Computed values

* I4/mmm CaO2(001) on Fd-3m C(100): r2SCAN+rVV10 work of separation per unit area 0.977 J/m2, smallest cross-interface atomic separation 1.30 angstrom, interface dipole (ID) 0.486 eV
* C15 YRh2(110) grown on cubic zinc sulfide (110): r2SCAN+rVV10 (remark: this method failed a lab check: work of separation) work of separation per unit area 1.86 J/m2